Q: What does r2SCAN+rVV10//rev-vdW-DF2 give for CH3CH2I* → CH2CH2I* + H* on Cp-precovered Rh(111) (1.9 Cp/nm²) (surface cell area 1.57 nm²) (remark: not checked against measurements; an adsorbed state may be short-lived; the slab's lower magnetic state isn't used)?
A: The energy change of the surface reaction, each species adsorbed on its own is 0.05 eV.

Q: What does hybrid DFT (HSE06) give for the point defect Fe_Y in cubic Y2O3 [Ia-3] (on Y bonded to 6 O at 2.28 Å on average, magnetization 4 μB per cell at charge +1 and 5 μB per cell at charge 0) (remark: the host also self-traps holes; such barriers missed their lab check, and real ones can be far lower)?
A: The Eb,p (classical, CC diagram, q = 0 before capture) is 0.01 eV and the hole capture barrier from Marcus theory (initial charge state 0) is 0.02 eV.

Q: What does PBEsol ΔSCF on r2SCAN+rVV10 geometries give for a C atom (in C6H17HfN2O; bonded to 2 H, N and C; one of 2 alike) of the adsorbed product of the step O-Hf(NEtMe)3* + H2O → O-Hf(NEtMe)2(OH)* + HNEtMe (earlier: Hf(NEtMe)4 binds at O-H and loses NEtMe as HNEtMe) on amorphous Ta2O5 with 4.7 OH per nm² (coverage 0.79 per nm²) (remark: its lab check passed, but had no case like this; one small patch, and a learned potential made the glass; the surface is metastable, as it has a lower form; the product may have lower forms)?
A: The EB(C 1s) (adsorbate-free surface E_vac = 0, calibrated to one experimental line) is 290.00 eV.

Q: What does ωB97M-V//ωB97X-D3(BJ) give for the gas-phase dissociation Te(tBu)Cl⁻ → TeCl + tBu⁻ (remark: not checked against measurements)?
A: The energy of dissociation at 0 K is 3.68 eV.

Task: estimate the r2SCAN+rVV10 result for the reaction O-H* + W(NtBu)2(NMe2)2 → O-W(NtBu)(NHtBu)(NMe2)2* (addition across a double bond) on α-cristobalite SiO2(101) with 4.9 single silanols per nm² (1.63 nm² cell).
Answer: change in zero-point energy from the adsorbed initial state to the transition state 0.00 eV, zero-point energy correction to the transition-state energy relative to the separated reactants 0.00 eV, zero-point energy correction to the adsorption energy before reaction 0.00 eV and ZPVE correction to the reaction energy from separated reactants to the product 0.04 eV

Task: estimate the DFT (r2SCAN) result for interstitial Ru in a-SiCN:H with 39 at.% H (in charge state 0, mean value across supercells) (remark: not checked against measurements; the glass is a bond-switching model; a lower path may be missing).
Answer: barrier for 10 Å migration out of its deepest site 2.75 eV

Task: estimate the rev-vdW-DF2//r2SCAN+rVV10 result for the etch step *TiF + *O + HF(g) + H2O(g) → *TiF-F + *O-H + H2O(g) (HF splitting its H-F bond over TiF and O, with H2O as the proton's relay) on surface-fluorinated rutile TiO2(110) with F coverages of 5.2 nm⁻² (terminal) and 5.2 nm⁻² (bridging) (1.15 nm² surface cell) (remark: not checked against measurements; a better way to the gas may need less; a higher saddle may lie on the way; sensitive to the slab's thickness; the saddle covers only a later part of the step; the surface is metastable, as it has a lower form).
Answer: overall activation energy with desorption included, taken as the largest climb from any state to a later one 1.45 eV

Q: What does binary-encounter-Bethe (BEB) theory on Hartree-Fock orbitals with an ωB97M-V threshold give for gaseous GeCl3(OSiH3) (name: trichloro(siloxy)germane) (remark: not checked against measurements)?
A: The total electron impact ionisation cross-section at 12 eV is 0.0463 Å² and the total electron impact ionisation cross-section at 15 eV is 1.24 Å².

Q: What does DD-RSH-CAM give for the point defect Ga_Mg in tetragonal MgZnSe2 [P-4m2] (chemically ordered alloy)?
A: The d_min(Ga–Se), q = -1 is 2.58 Å and the magnitude of the Ga displacement from its lattice site for defect charge -1 is 1.56 Å.

Q: What does DFT (r2SCAN) give for MoP [P-6m2] (WC-type structure, in tension along [0001], other stresses relaxed) (remark: past the first instability in r2SCAN)?
A: The relative change in volume ΔV/V0 under 17.5% tensile strain is 4.0 %, the relative change in volume ΔV/V0 under 20% tensile strain is 4.3 %, the relative change in volume ΔV/V0 under 22.5% tensile strain is 4.4 %, the relative change in volume ΔV/V0 under 25% tensile strain is 4.5 %, the relative change in volume ΔV/V0 under 27.5% tensile strain is 5.1 % and the relative change in volume ΔV/V0 under 30% tensile strain is 5.6 %.

Q: What does PBEsol on HSE06 geometries give for the C_O-N_O complex in o-HfO2 [Pca21] (charge 0, spin 1/2, on the O site with 4 Hf at a mean 2.18 Å and the O site with 4 Hf at a mean 2.18 Å, about C1 symmetry, nucleus: Hf with 6 O at 2.02 to 2.25 Å and 1 N at 2.53 Å, 3.6 Å from the atom with the most spin) (remark: the electron may be partly the host's own; the isotropic part lacks core polarization)?
A: The isotropic hyperfine coupling constant of ¹⁷⁷Hf is 32.3 MHz and the axial part (A∥ − A_iso)/2 of the ¹⁷⁷Hf hyperfine tensor is 2.98 MHz.

Task: estimate the r2SCAN+rVV10 result for an unsupported (100) thin film of β-phase (C2/m) Ga2O3 with a thickness of 6 cation layers (indexed on a 12.2 × 3.0 × 5.8 Å cell, 2×1 cell, bare, doped with 2 N for O and 1 O vacancy per 35 Å² cell, dopants in the outermost cation layer) (remark: not checked against measurements; the k-mesh can miss a band edge).
Answer: vacuum level on the side nearer the dopants minus the valence band edge energy 6.57 eV, ionization energy at the surface far from the dopants 5.80 eV, E_vac − E_CBM at the surface near the dopants 5.14 eV, electron affinity of the far surface 4.36 eV and theoretical energy gap (counting any surface states) 1.43 eV

Task: estimate the DFT (r2SCAN) result for the S_N-V_N complex in hexagonal GaN (charge +1, C1 symmetry, local vibrational mode: the 3rd highest of 3, in a phonon gap).
Answer: kinetic energy distribution (KED) fraction for the S atom in the defect 0.74, kinetic energy distribution (KED) fraction for one gallium atom 2.28 Å from the defect's sulfur 0.12, kinetic energy distribution (KED) fraction for one gallium atom 2.33 Å from the defect's sulfur 0.06 and inclination to the c axis of the motion of the sulfur atom in the defect 84 °

Q: What does r2SCAN+rVV10 on rescaled rev-vdW-DF2 geometries give for Ni in place of one Ti atom 0.4 Å below the Si/Ti-terminated TiSi(210) surface (axes b < c < a) (remark: the same calculation in rev-vdW-DF2 missed its lab check on pure metals)?
A: The substitutional incorporation energy of Ni from its ferromagnetic elemental solid, with the displaced Ti placed in solid Ti is 1.03 eV and the segregation energy relative to the equivalent site 5.1 Å below the surface (negative if this site is favored) is -1.39 eV.

Q: What does HSE06 on r2SCAN geometries give for an O atom (bonded to 3 In and 1 Zn; 3.26 Å from the defect) at interstitial H (charge +1; as a hydroxyl; nearest metals Zn at 2.3 Å, Zn at 2.4 Å, Zn at 2.6 Å, In at 2.8 Å and Zn at 3.0 Å) in amorphous phase of In-Ga-Zn-O with 5:1:3 cation stoichiometry (remark: such values missed their lab check; a learned potential made the glass)?
A: The ¹⁷O quadrupole coupling constant (C_Q) is -2.50 MHz.

Q: What does PW6B95-D3(BJ)//ωB97X-D3(BJ) give for the product complex of the gas-phase ligand exchange Cu(P(CH3)3)(acac) + SiH2Cl2 → Cu(P(CH3)3)Cl + SiH2ClOC(CH3)(CHC(CH3)(O)) (singlet; acac: acetylacetonate) (remark: not checked against measurements)?
A: The ΔH(298 K) relative to separated reactants is -97.4 kJ/mol.